Task: estimate the DFT (r2SCAN) result for ZnCd3Te2S2 in Pmm2, No. 25.
Answer: conduction-band effective mass 0.12 m0

Task: estimate the DFT (PBEsol) result for CuAu-ordered AlGaN2 (under 16 GPa pressure).
Answer: conduction-band effective mass 0.37 m0

Task: estimate the TASK result for Cd3Zn3S4Se2 in P3m1.
Answer: conduction-band effective mass 0.21 m0

Task: estimate the r2SCAN+rVV10 result for Zn2PbSrO2S2 in P3m1, No. 156.
Answer: conduction-band effective mass 0.30 m0

Task: estimate the DFT (r2SCAN) result for PtHfSrBaO6 in Cm, No. 8 (remark: doubtful).
Answer: conduction-band effective mass 0.46 m0

Q: What does HLE17 give for BaAs2Bi in C2/m?
A: The conduction-band effective mass is 0.35 m0.

Q: What does r2SCAN+D3(BJ) give for ThMgIBr5 in Cm, No. 8 (remark: doubtful)?
A: The conduction-band effective mass is 4.71 m0.

Task: estimate the AM05 result for GaInS2Te in Cc, No. 9.
Answer: conduction-band effective mass 0.25 m0

Task: estimate the HISS result for the cesium sodium palladium oxide CsNaPdO2 in C2/m, No. 12.
Answer: conduction-band effective mass 0.68 m0

Task: estimate the DFT (r2SCAN) result for Cd2Si2P3Sb in C2, No. 5.
Answer: conduction-band effective mass 0.23 m0

Q: What does DFT (r2SCAN) give for LiGaTe2 in P-4m2 (remark: doubtful)?
A: The conduction-band effective mass is 0.16 m0.

Task: estimate the DFT (LDA) result for Si2STe3 in Cm, No. 8 (remark: doubtful: the gap is so narrow that the bands may be inverted).
Answer: conduction-band effective mass 0.39 m0

Q: What does r2SCAN+rVV10 give for the mercury tantalum oxide HgTa2O6 in Imm2, No. 44?
A: The conduction-band effective mass is 0.59 m0.

Q: What does DFT (r2SCAN) give for Al2Ga2AsSb3 in Cm, No. 8?
A: The conduction-band effective mass is 0.09 m0.

Q: What does revTPSS give for LiBeZrAu intermetallic in F-43m, No. 216?
A: The conduction-band effective mass is 0.83 m0.

Q: What does DFT (PBEsol) give for the sodium thallium iron oxide NaTlFe2O4 in C2, No. 5 (remark: doubtful)?
A: The conduction-band effective mass is 6.99 m0.

Q: What does r2SCAN+D3(BJ)-ATM give for the magnesium phosphide MgP2 in Pna2_1, No. 33?
A: The conduction-band effective mass is 0.50 m0.

Q: What does rSCAN give for PbTlTeCl in R3m, No. 160?
A: The conduction-band effective mass is 0.21 m0.

Task: estimate the DFT (LDA) result for the calcium scandium gold oxide Ca2ScAuO6 in Fm-3m, No. 225 (remark: doubtful).
Answer: conduction-band effective mass 0.51 m0

Q: What does optPBE-vdW give for Na2ScBO4 in I-4?
A: The conduction-band effective mass is 0.54 m0.

Q: What does DFT (r2SCAN) give for Ba2H2BrCl3 in Pm (remark: doubtful)?
A: The conduction-band effective mass is 0.63 m0.

Q: What does mTASK give for Nb2YK2CsO8 in P-3m1, No. 164?
A: The conduction-band effective mass is 1.26 m0.

Q: What does WC give for ZnHfN2 in I-42d?
A: The conduction-band effective mass is 0.58 m0.

Q: What does DFT (PBEsol) give for MgGeAsP in I2_12_12_1, No. 24?
A: The conduction-band effective mass is 0.16 m0.

Q: What does vdW-DF3-opt2 give for Cs3RbPd2Se4 in C2 (remark: doubtful)?
A: The conduction-band effective mass is 0.86 m0.

Q: What does PBEsol+D3(BJ) give for the cesium mercury telluride Cs2HgTe2 in I4/mmm, No. 139?
A: The conduction-band effective mass is 0.37 m0.

Task: estimate the r2SCAN+D3(BJ) result for GaInSb2O8 in P-1, No. 2.
Answer: conduction-band effective mass 0.25 m0

Task: estimate the DFT (PBEsol) result for Sc3GaAlN5 in I4mm (remark: doubtful: the gap is so narrow that the bands may be inverted).
Answer: conduction-band effective mass 0.21 m0

Task: estimate the hybrid DFT (HSE06) result for the silver copper hafnium selenide AgCuHfSe3 in Cmcm, No. 63 (remark: doubtful).
Answer: conduction-band effective mass 0.30 m0

Task: estimate the DFT (PBEsol) result for the cadmium lead sulfide Cd2PbS3 in P6_3mc, No. 186 (remark: doubtful: two programs disagree under PBEsol).
Answer: conduction-band effective mass 0.57 m0

Q: What does DFT (PBEsol) give for Cu2B2Te3S in C2, No. 5?
A: The conduction-band effective mass is 0.39 m0.

Q: What does hybrid DFT (HSE06) give for AgYSSe in P2_1, No. 4?
A: The conduction-band effective mass is 0.43 m0.